We ran r2SCAN on ZrPtSi (space group P-62m) and found that its formation enthalpy is -1.17 eV per atom.